| Crystal | Space group | System | Functional | Remark | Result |
|---|---|---|---|---|---|
| B2 PdAl | - | +0.5% (110) biaxial strain | DFT (PBEsol) | - | DOS within ~0.2 eV of E_F 0.312 states/eV per atom; avg. Fermi velocity v_F 10.63 10⁵ m/s; strain energy E_s 0.594 meV/atom; mean biaxial stress (tension positive) 1.319 GPa |
| TiNbCu3 | I4mm | +1.5% (001) biaxial strain | DFT (PBEsol) | - | DOS within ~0.2 eV of E_F 0.580 states/eV per atom; spin polarisation of the electronic states near the Fermi level 4.38 %; highest spin magnetic moment among all atomic sites 0.156 Bohr magnetons; strain energy E_s 2.614 meV/atom; mean biaxial stress (tension positive) 2.231 GPa |
| AuSbTe2 | R3m | - | WC | - | DOS within ~0.2 eV of E_F 0.602 states/eV per atom; avg. Fermi velocity v_F 8.108 10⁵ m/s |
| TaMoTe4 | P-6m2 | - | DFT-LDA | - | DOS within ~0.2 eV of E_F 0.548 states/eV per atom |
| PtNiSi2 | Pmc21 | -2.4% (100) biaxial strain | DFT (PBE) | - | DOS within ~0.2 eV of E_F 0.235 states/eV per atom; strain energy E_s 11.84 meV/atom; mean biaxial stress (tension positive) -5.983 GPa |
| Pd2NiCd | Pmm2 | - | DFT (PBE) | - | DOS within ~0.2 eV of E_F 0.942 states/eV per atom; avg. Fermi velocity v_F 2.756 10⁵ m/s; spin polarisation of the electronic states near the Fermi level -34.80 %; highest spin magnetic moment among all atomic sites 0.282 Bohr magnetons |
| antiperovskite La3InN | - | - | r2SCAN meta-GGA | - | DOS within ~0.2 eV of E_F 0.434 states/eV per atom |
| CsPtGe3 | I4mm | - | r2SCAN meta-GGA | doubtful | DOS within ~0.2 eV of E_F 0.398 states/eV per atom |
| stage-1 LiC6 | - | - | DFT (PBE) | - | DOS within ~0.2 eV of E_F 0.170 states/eV per atom |
| AgIn | P-6m2 | under uniaxial strain of +1.5% in the [11-20] direction | RPBE | - | DOS within ~0.2 eV of E_F 0.317 states/eV per atom; avg. Fermi velocity v_F 11.10 10⁵ m/s; strain energy E_s 0.596 meV/atom; applied uniaxial stress (σ > 0 for tension) 0.481 GPa |
| DyHf2Zr | Pmm2 | - | DFT (PBEsol) | - | DOS within ~0.2 eV of E_F 2.390 states/eV per atom; avg. Fermi velocity v_F 1.036 10⁵ m/s; spin polarisation of the electronic states near the Fermi level -63.18 %; highest spin magnetic moment among all atomic sites 4.719 Bohr magnetons |
| A15 Ta3Au | Pm-3n | +3% biaxial strain in the (110) plane | DFT (PBEsol) | - | DOS within ~0.2 eV of E_F 1.332 states/eV per atom; mean biaxial stress (tension positive) 8.454 GPa |